Simulation summary

## aqueous F⁻-induced Si–Si bond cleavage in SiH3–SiH3, a cluster model for silicon, 4 extra explicit H2O, [etchant] = 1 M, associative pathway
ωB97M-V/SMD//B3LYP-D4 results
remark: this method missed its lab check
E_elec(PC) rel. to isolated reactants: -95.3 kJ/mol

## cleavage of the Ge–Ge bond in the Ge cluster model Ge(OH)F2-GeH3 by aqueous OH⁻, 3 extra explicit H2O, [etchant] = 1 M, associative pathway
ωB97M-V/SMD//B3LYP-D4 results
remark: this method missed its lab check
E_elec(PC) rel. to isolated reactants: -131.0 kJ/mol

## aqueous In-N scission with H3PO4 as the etching species (InCl2(H2O)-NHIn(OH)2(H2O) cluster for InN), 1 M etchant, 3 more waters treated explicitly, bond from the metal to the incoming group forms first
ωB97M-V/SMD//B3LYP-D4 results
remark: this method missed its lab check; includes the metal's uptake of water; the metal may hold too few waters; forms with a further bridge, which can be much lower, were left out
E_elec(PC) rel. to isolated reactants: -180.6 kJ/mol

## aqueous-phase scission of the Si-N linkage of the cluster Si(OH)2F-NHSiH3 (model for Si3N4) by HO2⁻, keeping the anion's O-O bond unbroken, 3 extra explicit H2O, [etchant] = 1 M, associative pathway
ωB97M-V/SMD//B3LYP-D4 results
remark: this method missed its lab check
E_elec(PC) rel. to isolated reactants: -113.8 kJ/mol

## the aqueous cleavage of the Si-N bond of Si(OPO(OH)2)(OH)2-NHSiH3 (a cluster model of nitride in phosphoric acid) by two HF, 3 further explicit waters, etchant at 1 mol/L, its parts already together, associative path
ωB97M-V/SMD//B3LYP-D4 results
remark: this method missed its lab check
E_elec(PC) rel. to isolated reactants: -177.1 kJ/mol

## the aqueous cleavage of the Zr-O bond of ZrF3-OSi(OH)3 (a cluster model of a silicate of Zr) by HCl, 3 further explicit waters, etchant at 1 mol/L, its parts already together, a path on which the metal first binds the new group
ωB97M-V/SMD//B3LYP-D4 results
remark: this method missed its lab check; includes the metal's uptake of water; the metal may hold too few waters; forms with a further bridge, which can be much lower, were left out
E_elec(PC) rel. to isolated reactants: -129.2 kJ/mol

## aqueous oxidation of the Si-Si bond of Si(OH)3-SiH2PH2 (a cluster model of phosphorus-doped silicon) by peracetic acid, with 3 extra water molecules treated explicitly, 1 mol L⁻¹ etchant, oxidation via a multistep mechanism
ωB97M-V/SMD//B3LYP-D4 results
remark: this method missed its lab check
E_elec(PC) rel. to isolated reactants: -608.4 kJ/mol

## aqueous cleavage of the Si-H bond of Si-H at a corner of a ten-atom cage cut from silicon and capped with H, as on a (111) face (a cluster model of silicon) by water (helped by NH3), 3 extra explicit H2O, [etchant] = 1 M, associative pathway
ωB97M-V/SMD//B3LYP-D4 results
remark: this method missed its lab check
E_elec(PC) rel. to isolated reactants: -52.9 kJ/mol

## breaking of the silicon–silicon bond in Si(OH)3-Si(SiH3)(GeH3)2 (a molecular model of SiGe) by the F⁻ ion in water, 3 extra explicit H2O, [etchant] = 1 M, associative pathway
ωB97M-V/SMD//B3LYP-D4 results
remark: this method missed its lab check
E_elec(PC) rel. to isolated reactants: -139.2 kJ/mol